Computed values

Compound, System, Theory, Remark, Result
N dangling bond (backed by three Ga) with added OH near the interface of Al2O3 on GaN(0001), "1.3 Å into the GaN from interface 2, the N face, (000-1), of GaN against Al2O3", r2SCAN meta-GGA, one site in one model; its depth differs with its charge; this method missed its lab check, "length of the O-H bond, charge 0 0.988 Å; harmonic ν(O-H) at charge state 0 3232 1/cm; anharmonic O–H stretching frequency, charge state 0 2909 1/cm; harmonic O–²H stretching frequency, charge state 0 2353 1/cm; anharmonic O-D LVM wavenumber, q = 0 2184 1/cm"
"C_O with an additional H near the a-SiO2/a-InGaZnO4 interface, model 2", 1.7 Å into the amorphous SiO2 from interface 1, r2SCAN meta-GGA, one site in one model; the passivant doesn't stay bonded at the defect; this method missed its lab check, "length of the O-H bond, charge +5 0.973 Å; harmonic ν(O-H) at charge state +5 3625 1/cm; anharmonic O–H stretching frequency, charge state +5 3427 1/cm; harmonic O–²H stretching frequency, charge state +5 2639 1/cm; anharmonic O-D LVM wavenumber, q = +5 2534 1/cm"
an O vacancy with added H near the interface of amorphous HfO2 on amorphous Al2O3, 0.1 Å into the amorphous Al2O3 from interface 1, r2SCAN meta-GGA, one site in one model; the passivant doesn't stay bonded at the defect; the defect moves or rebonds away from this site; its depth differs with its charge; this method missed its lab check, "length of the O-H bond, charge +3 0.996 Å; harmonic ν(O-H) at charge state +3 3117 1/cm; anharmonic O–H stretching frequency, charge state +3 2756 1/cm; harmonic O–²H stretching frequency, charge state +3 2269 1/cm; anharmonic O-D LVM wavenumber, q = +3 2082 1/cm"